Computed values

At the HSE06 + SOC level, Ba3ScTe5 (P6_3/mcm, no. 193) shows an intrinsic thermopower at room temperature of 1 μV/K.
According to r²SCAN, YMn3Ni2 (Amm2, no. 38) (remark: metallic, and in good metals electrons carry most of the heat) has a K/μ of 1.78, a longitudinal sound velocity of 5.09 km/s, a sound velocity vT (shear mode) of 2.89 km/s, an average elastic wave velocity vm of 3.21 km/s, a T_Debye of 382 K and a κ_min of 0.97 W m-1 K-1.
According to r²SCAN+rVV10 with HSE06 band edges, O_S in kermesite (Sb2OS2) (P-1, no. 2) (2i site at (0.49, 0.21, 0.81), under the growth conditions most favorable for the defect) (remark: further charges may be stable) has an E_f(q = 0, EF = E_VBM) of 0.47 eV.
At the r²SCAN level, Ca5Pt2In (I4/mcm, no. 140) shows a principal component of the electric field gradient at the platinum site of -18.2 ×10²¹ V/m² and a η of the EFG at Pt of 0.11.